First-principles data

crystal & symmetry & case & method & density of states within about 0.4 eV of the Fermi level [states/eV per atom] \\
\hline
TiPtCu4 & F-43m & Sc substituting for Ti, 1 in 4 & rev-vdW-DF2 & 0.502 \\